LiY3Tl4 (R-3m) was studied in r²SCAN, where its lightness (L*) equals 83, its colour parameter a* equals -1, its color parameter b* equals 2 and its colour coordinate C* (CIELAB) equals 2.
Within r²SCAN, lanthanum zinc nitride (La2Zn2N3) (C2/m) is found to have a lightness (L*) of 58, a colour parameter a* of -3, a color parameter b* of -4 and a colour coordinate C* (CIELAB) of 5.